DFT results

Task: estimate the ωB97M-V//ωB97X-D3(BJ) result for the gas-phase dissociative electron attachment e⁻ + WF5(OiPr) → WF5 + OiPr⁻ (remark: not checked against measurements).
Answer: 0 K thermochemical threshold energy 2.14 eV

Task: estimate the PBE0-D3(BJ)//ωB97X-D3(BJ) result for the gas-phase dissociative ionization e⁻ + ZnEt(NiPr2) → Zn(NiPr2)⁺ + C2H5 + 2 e⁻ (remark: not checked against measurements; a ground state's spin is unsure).
Answer: 0 K thermochemical threshold energy 9.71 eV

Task: estimate the r²SCAN-D4//ωB97X-D3(BJ) result for gas-phase negative ion formation via e⁻ + HfH2F → HfHF⁻ + H (remark: not checked against measurements; a structure keeps a stray imaginary mode).
Answer: 0 K thermochemical threshold energy 2.55 eV

Task: estimate the r²SCAN-D4//ωB97X-D3(BJ) result for the gas-phase dissociative electron attachment e⁻ + GeHMe3 → GeMe3⁻ + H (remark: not checked against measurements).
Answer: 0 K thermochemical threshold energy 2.38 eV

Task: estimate the ωB97M-V//ωB97X-D3(BJ) result for dissociative ionization of gaseous SbHCl2 into SbHCl + Cl⁺ + 2 e⁻ by electron impact (remark: not checked against measurements).
Answer: 0 K thermochemical threshold energy 16.26 eV

Task: estimate the B2GP-PLYP-D3(BJ)//ωB97X-D3(BJ) result for the gas-phase dissociative ionization e⁻ + GeCl3(OSiMe3) → GeCl3 + OSiMe3⁺ (rearranged) + 2 e⁻ (remark: not checked against measurements).
Answer: 0 K thermochemical threshold energy 10.46 eV

Task: estimate the PBE0-D3(BJ)//ωB97X-D3(BJ) result for the gas-phase dissociative ionization e⁻ + CrO2Br2 → CrO2Br + Br⁺ + 2 e⁻ (remark: not checked against measurements; the double hybrid and the other functionals disagree).
Answer: 0 K thermochemical threshold energy 14.12 eV

Q: What does r²SCAN-D4//ωB97X-D3(BJ) give for the gas-phase dissociative ionization e⁻ + WOCl4(NHMe2) → WOCl3(NHMe2) + Cl⁺ + 2 e⁻ (remark: not checked against measurements)?
A: The 0 K thermochemical threshold energy is 15.60 eV.